Computed values

Calculations on Al4 Si1 Sn1 Te2 in I4̄, no. 82 with PBEsol yield a B0 of 51 GPa.
With HSE06, we obtain for Al2 In1 N1 P2 in Imm2, no. 44 a B0 of 105 GPa.